We ran r2SCAN+rVV10 on WOBrF (Immm) and found that its volume is 17.1 Å³ per atom. When graphitic C₃N₄ (P6̄m2) (start: r²SCAN) is calculated with G₀W₀@r2SCAN, the least direct gap by G0W0 from r2SCAN is 3.56 eV and the excess of the least direct gap over the band gap by G0W0 from r2SCAN is 0.00 eV. When F₅H₃O (P1) (spin-paired calculation) is calculated with r2SCAN+rVV10, the volume is 10.7 Å³ per atom. When AlS (R3m) is calculated with HSE06, the calculated least direct gap is 3.30 eV. We ran PBEsol on NaSrHg2 (Fm-3m) and found that its net moment is 0.00 μB per atom. When AsNi₂Po₂ (P6₃/mmc) is calculated with r2SCAN+rVV10, from the optical spectrum, the plasma energy of the free electrons is 5.03 eV. We ran r2SCAN on F₆LuNa₂Rb (P4₂/n) and found that its energy of formation is -3.52 eV per atom. When ClNbSe (C2/m) is calculated with r2SCAN+D4, the net moment is 0.00 μB per atom. When B₂La₃N₄ (Immm) is calculated with r2SCAN+rVV10, the volume is 14.1 Å³ per atom. When AgNaSe (Cmcm) is calculated with r2SCAN+rVV10, the calculated band gap is 1.68 eV. When F₆O₂PbU (R3̄) is calculated with r2SCAN, the volume is 14.3 Å³ per atom. We ran r2SCAN on COSc₂ (P4/mmm) and found that its net moment is 0.00 μB per atom.